Computed values

[r2SCAN] substitutional nitrogen impurity (N_O) in an amorphous oxide of Ga and Zn in the atomic ratio 2:1 (remark: a learned potential made the glass; not checked against measurements, and a related check on crystals missed): standard deviation across sites of the reaction energy ΔE for V_O (q = 0) + ½N2 → filled vacancy (q = -1) at EF = E_CBM = 0.51 eV, standard deviation across sites of the reaction energy ΔE for V_O (q = +2) + ½N2 → filled vacancy (q = -1) at EF = E_CBM = 0.78 eV
[r2SCAN] F on O's site in amorphous In-Zn oxide (In:Zn = 1:5) (remark: a learned potential made the glass; not checked against measurements; the sites that gave a value needn't be typical): standard deviation across sites of the reaction energy ΔE for V_O (q = 0) + ½F2 → filled vacancy (q = +1) at EF = E_CBM = 0.30 eV